First-principles data

monoclinic LuO7Si2Y (space group #12) (-0.5% isotropic strain within the (100) plane) was studied in AM05, where its computed band gap Eg equals 4.91 eV.
CsNaH2 (space group R-3m) was studied in PET-OMat-S (machine-learned potential), where its lowest ω_opt(Γ) (< 0 if imaginary) equals 38.96 cm^-1.
orthorhombic Hf2MoSi8W (space group #35) was studied in DFT-r2SCAN, where its mass density equals 8.113 g/cm³, its average nearest-neighbour interatomic distance equals 2.620 angstrom, its a-axis lattice constant equals 4.630 angstrom, its unit cell dimension b equals 8.140 angstrom, its c-axis lattice parameter equals 9.356 angstrom and its avg. NN distance at the Hf site (10 neighbors) equals 2.738 angstrom.
hexagonal Mo2Se8VW (space group #187) (+1.5% isotropic strain within the (0001) plane) was studied in rVV10, where its average DOS within approximately ±0.4 eV of the Fermi level equals 0.171 states/eV per atom, its spin polarization near EF equals -26.35 % and its maximum atom-resolved spin moment equals 0.827 Bohr magnetons.
orthorhombic HfO8TiW2 (space group #35) (-1.5% isotropic strain within the (001) plane) was studied in revPBE, where its volume equals 11.7 A^3/atom.
Ge9Si (space group I-4m2) (+1.5% shear strain between [100] and [001]) was studied in DFT-PBE, where its computed band gap Eg equals 0.00 eV.
InGa4AlAs6 (space group P3m1) was studied in HSE06@PBE, where its computed smallest valence-to-conduction band gap at the same k-point equals 0.990 eV.
trigonal O9Sr3Ti2Zr (space group #164) (+1.5% [11-20]/[0001] shear strain) was studied in DFT-PBEsol, where its strain energy equals 1.028 meV atom⁻¹ and its stress in shear equals 1.749 GPa.